Compound & Space group & Case & Method & Remark & ²⁷Al isotropic hyperfine coupling constant [MHz] & ²⁷Al dipolar hyperfine coupling b (A$_{∥}$ = a$_{iso}$ + 2b) [MHz] \\
\hline
wurtzite AlN & P6$_{3}$mc, hexagonal & $\mathrm{N_{i}}$–$\mathrm{Y_{Al}}$, charge 0, spin 1/2, about Cs symmetry, nucleus: Al with 4 N at 1.85 to 1.90 Å, 4.41 Å from the atom with the most spin, mean of 2 alike & PBEsol on HSE06 geometries & the isotropic part lacks core polarization & 4.85 & 0.73 \\
alpha-Al$_{2}$O$_{3}$ & - & $\mathrm{O_{i}}$–$\mathrm{La_{Al}}$, charge +1, spin 1/2, about C1 symmetry, nucleus: Al with 6 O at 1.77 to 1.96 Å, 1.78 Å from the atom with the most spin & PBEsol on HSE06 geometries & the isotropic part lacks core polarization & -10.7 & 1.26 \\